Calculated properties

We ran r2SCAN+rVV10 on In2CdRbBr5 (space group I4/mcm) and found that its mean Bader atomic volume of rubidium is 27.4 Å³, its mean Bader atomic volume of cadmium is 20.0 Å³, its mean Bader atomic volume of indium is 28.3 Å³ and its mean Bader atomic volume of bromine is 36.3 Å³. When Hf4C2BiSe (space group P-6m2) is calculated with DFT-r2SCAN, the mean Bader atomic volume of hafnium is 13.3 Å³, the mean Bader atomic volume of carbon is 14.9 Å³, the mean Bader atomic volume of bismuth is 29.5 Å³ and the mean Bader atomic volume of selenium is 23.4 Å³. We ran DFT-r2SCAN on Zn3LiRbO4 (space group Cm) and found that its mean Bader atomic volume of rubidium is 20.9 Å³, its mean Bader atomic volume of lithium is 3.1 Å³, its mean Bader atomic volume of zinc is 10.8 Å³ and its mean Bader atomic volume of oxygen is 14.3 Å³. We ran DFT-r2SCAN on Ti2Ni9As (space group P4/mmm) and found that its mean Bader atomic volume of titanium is 8.8 Å³, its mean Bader atomic volume of nickel is 11.6 Å³ and its mean Bader atomic volume of arsenic is 14.2 Å³.